DFT results

Al2O3(0001) (R-3c) with a Ba2PCl(01-12) (R-3m) overlayer, coincidence cell 3 was studied in r²SCAN+rVV10 with HSE06 band edges, where its VBO (film − the substrate) equals 3.87 eV and its CBO (film − the substrate) equals -2.51 eV.

InSb(110) (F-43m) with a HfO2(101) (P4_2/nmc) overlayer was studied in r²SCAN+rVV10 with HSE06 band edges, where its VBO (film − the substrate) equals -4.20 eV and its CBO (film − the substrate) equals 1.89 eV.

Cs2S(100) (Pnma) with a MoO3(100) (Pnma) overlayer was studied in r²SCAN+rVV10 with HSE06 band edges, where its VBO (film − the substrate) equals -1.79 eV and its CBO (film − the substrate) equals -1.80 eV.

Within r²SCAN+rVV10 with HSE06 band edges, La2Hf2O7(110) (Fd-3m) with a CuGaSe2(110) (I-42d) overlayer is found to have a VBO (film − the substrate) of 2.57 eV and a CBO (film − the substrate) of -1.97 eV.

CaCO3(21-34) (R-3c) with an InOF(100) (Fddd) overlayer, coincidence cell 3 was studied in r²SCAN+rVV10 with HSE06 band edges, where its VBO (film − the substrate) equals -1.02 eV and its CBO (film − the substrate) equals -5.01 eV.

Within r²SCAN+rVV10 with HSE06 band edges, InP(110) (F-43m) with a LiC(112) (Immm) overlayer is found to have a VBO (film − the substrate) of -2.74 eV and a CBO (film − the substrate) of 0.521 eV.

Within r²SCAN+rVV10 with HSE06 band edges, P42/nmc HfO2(001) on R-3m Sr3V2O8(01-12) is found to have a VBO (film − the substrate) of 0.406 eV and a CBO (film − the substrate) of 1.48 eV.

Within r²SCAN+rVV10 with HSE06 band edges, F-43m ScNiSb(110) on P42/mnm TiO2(110) is found to have a VBO (film − the substrate) of 3.16 eV and a CBO (film − the substrate) of 0.142 eV.